DFT results

| Formula | Space group | Theory | Formation energy [eV atom⁻¹] |
|---|---|---|---|
| PdAl2Br4Cl2 | I4/mmm | GGA-PBEsol | -0.36 |
| BaBi2 | C2/m | MACE-MPA-0 (machine-learned potential) | -0.60 |
| GeSc2Te4 | I-4m2 | r²SCAN | -0.94 |
| ordered Hg0.2Zn0.8S0.6Se0.4 | Imm2 | r²SCAN | -0.76 |